| Formula | Space group | System | Theory | Remark | ΔP_min, lowest principal value of the transition-state elastic dipole tensor less the orientational average of the ground-state one (P > 0 for expansion) [eV] | Intermediate principal value of the saddle-point elastic dipole tensor relative to the orientation-averaged ground state (positive = expansive) [eV] | Maximum eigenvalue of the elastic dipole difference P_saddle − ⟨Pgs⟩, with ⟨ ⟩ the average over orientations (positive = expansive) [eV] |
|---|---|---|---|---|---|---|---|
| Ni | Fm-3m | Mn migration by the vacancy mechanism, path: the lowest for long-range travel, on Ni's site, paired with a vacancy of Ni | DFT (PBEsol) | a rival form or path lies close; the same calculation in RPBE missed its lab check | -1.3 | -0.2 | 8.3 |
| zinc-blende GaAs | F-43m | Fe migration by the vacancy mechanism, path: the lowest for long-range travel, on Ga's site, paired with a vacancy of Ga, charge -3 | HSE06 hybrid DFT | the same calculation in r2SCAN missed its lab check | -4.3 | -2.1 | 4.1 |
| theta-Al2O3 | - | Mn_i diffusion, path: the lowest for long-range travel along one line, charge +2 | HSE06 hybrid DFT | the supercell may bias an open shell's anisotropy; not checked against measurements | -6.1 | 1.8 | 7.5 |